According to scalar-relativistic Hartree-Fock, an isolated Sb⁰–Pt⁰ atom pair (lowest electronic state found, relative to the separate atoms) (remark: not checked against measurements) has a pair interaction energy at an interatomic distance of 0.4 Å of 8604.5 eV, a pair interaction energy at an interatomic distance of 0.45 Å of 5993.5 eV, a pair interaction energy at an interatomic distance of 0.5 Å of 4321.9 eV, a pair interaction energy at an interatomic distance of 0.6 Å of 2413.1 eV, a pair interaction energy at an interatomic distance of 0.7 Å of 1395.7 eV and a pair interaction energy at an interatomic distance of 0.8 Å of 829.8 eV. According to scalar-relativistic PBE0, an isolated B⁰–As⁰ atom pair (lowest electronic state found, relative to the separate atoms) (remark: not checked against measurements) has a pair interaction energy at an interatomic distance of 1.4 Å of 1.101 eV, a pair interaction energy at an interatomic distance of 1.5 Å of -0.828 eV and a pair interaction energy at an interatomic distance of 1.6 Å of -2.066 eV. At the scalar-relativistic CCSD(T) level, an isolated Kr⁰–Ru⁰ atom pair (lowest electronic state found, relative to the separate atoms) (remark: not checked against measurements) shows a pair interaction energy at an interatomic distance of 1.6 Å of 14.69 eV, a pair interaction energy at an interatomic distance of 1.8 Å of 6.299 eV, a pair interaction energy at an interatomic distance of 2 Å of 2.819 eV, a pair interaction energy at an interatomic distance of 2.4 Å of 0.758 eV, a pair interaction energy at an interatomic distance of 2.6 Å of 0.353 eV and a pair interaction energy at an interatomic distance of 2.8 Å of 0.165 eV. According to scalar-relativistic PBE0, an isolated H⁰–Nb⁰ atom pair (lowest electronic state found, relative to the separate atoms) (remark: not checked against measurements) has a pair interaction energy at an interatomic distance of 1.2 Å of 1.193 eV, a pair interaction energy at an interatomic distance of 1.3 Å of -0.425 eV and a pair interaction energy at an interatomic distance of 1.4 Å of -1.466 eV.